First-principles data

HCOOH on clean β-Si3N4(0001), coverage 0.67 per nm², intact | r2SCAN+rVV10 (remark: the surface is metastable, as it has a lower form; at best metastable, as a reacted form is lower in r2SCAN+rVV10) | shortest O-Si bond length between adsorbate and surface: 1.65 Å | shortest C-N bond length between adsorbate and surface: 1.52 Å | length of the shortest O-H···N H-bond, measured from the adsorbate H atom to the acceptor: 2.35 Å | largest C-O bond length change, adsorbed minus free molecule: 0.183 Å | largest C-H bond length change, adsorbed minus free molecule: -0.005 Å | largest O-H bond length change, adsorbed minus free molecule: 0.005 Å
O adatom on Si-terminated PtSi(011) (axes b < a < c) at an Si precoverage of 15.8 nm⁻², 1.58 nm² cell | rev-vdW-DF2 (remark: the search may have missed a lower arrangement of the layer) | minimum adsorbate–surface O–Si distance: 1.66 Å